Computed values

[r2SCAN with independent particles and HSE06's gap, at 589 nm] Li₂CaO₂ (space group P3̄m1), gap: HSE06, wavelength: 589, thickness: 500: refractive index at 589 nm (for photon energies below the direct gap) = 1.76, birefringence at 589 nm (if below the direct band gap) = 0.004
[DFT-HSE06] Sc₃RhO₆ (space group R3̄): calculated VBM–CBM gap = 3.85 eV